Simulation summary

Crystal & Space group & Theory & Bulk elastic modulus [GPa] \\
\hline
monoclinic Fe5O6 & P21/c, no. 14 & r2SCAN+U & 178 \\
tetragonal RhSc2N & P4mm, no. 99 & PBEsol & 171 \\
cubic NOAsF6 & I213, no. 199 & r2SCAN+rVV10 & 28 \\
orthorhombic Zn2CuNi2La & Cmmm, no. 65 & PBEsol & 117 \\